First-principles data

Within PBEsol, with independent particles, La4Bi3Te (I4/mmm) (gap: HSE06, wavelength: 193, period: 100, width: 30, height: 150) is found to have a Re(ñ) of the film at 193 nm of 1.14 and an extinction coefficient κ of the film at a wavelength of 193 nm of 2.31.
Within HSE06, FeS2O6 (P-1) (remark: with a line 85% as strong at 1111 cm⁻¹) is found to have an ω of the strongest Raman line (ω > 50 cm⁻¹, HSE06) of 303 cm^-1.
Within HSE06, ZrMo2O8 (C2/c) is found to have a calculated minimum direct energy gap of 4.45 eV and a calculated energy gap including spin-orbit interaction of 4.35 eV.
Within r²SCAN with the coupling to phonons, Sc5O7 (C2/m, no. 12) is found to have a Sommerfeld constant γ from r2SCAN of 5.04 mJ/(mol K²).
Within r²SCAN, CdMn2SnO6 (R3) is found to have a volume of 11.4 Å3/atom.
Ca3PbSe4 (Pm-3m, no. 221) was studied in HSE06, where its calculated energy band gap equals 1.43 eV.
InAl2N3 (Cmc2_1, no. 36) was studied in G0W0 from r²SCAN (with r²SCAN's spin-orbit coupling added), where its calculated min. direct gap (G0W0, incl. SOC) equals 3.96 eV and its calculated difference between the direct and fundamental band gaps (G0W0+SOC) equals 0.00 eV.
Within r²SCAN+rVV10, CuMgInTe3 (I-42d, no. 122) (temperature: 300) is found to have a κ_L along the highest-κ direction at room temperature (r2SCAN, BTE) of 6.64 W/(m·K), an isotropic average of the lattice thermal conductivity tensor at room temperature without isotopic disorder (phonon Boltzmann equation, r2SCAN meta-GGA) of 6.16 W/(m·K), a r2SCAN+rVV10 four-phonon scattering fraction for heat-carrying modes at room temperature of 19.9 %, a MFP below which phonons contribute 50% of κ_lat at room temperature (r²SCAN, BTE) of 147.3 nm, a κ_ph,a (300 K, r2SCAN BTE) of 6.64 W/(m·K) and a lattice thermal cond. κ_latt ∥ b (T = 300 K, r2SCAN, Boltzmann eq.) of 6.64 W/(m·K).
CaGdO2 (R-3m) was studied in Meep, on r²SCAN, where its image contrast of the mask's dense lines equals 99.9 % and its mask's best-focus shift between two pitches equals 15.3 nm.
Within r²SCAN+U with the gap of HSE06, with independent particles, hexagonal FeInO3 is found to have an extinction coefficient κ of the film at a wavelength of 365 nm of 0.11 and a Re(ñ) of the film at 365 nm of 2.46.
Within r²SCAN+rVV10, from the optical spectrum, Zr2ZnAl3 (R-3m) is found to have an ω_p,intra of 2.83 eV.
Within r²SCAN, Na2TiGeO5 (P4/nmm, no. 129) is found to have a modulus of elasticity in shear of 48 GPa and an elastic modulus of 124 GPa.
Within phonons alone in r²SCAN, at 300 K, Sc12Ni5Al (Immm, no. 71) is found to have a r2SCAN electron mean free path at room temperature of 1.7 nm.
Within r²SCAN+rVV10, the (103) surface plane of Cd4Te2SeS (I-42m, no. 121) is found to have a specific surface energy of 0.55 J m-2.
Within r²SCAN+U, Y2V3O9 (P2_1, no. 4) is found to have a modulus of elasticity in shear of 87 GPa and an elastic modulus of 222 GPa.
KMgBO3 (P2_13, no. 198) was studied in strained cells' stresses (r²SCAN), where its longitudinal elastic constant supplied to AMSET equals 97 GPa.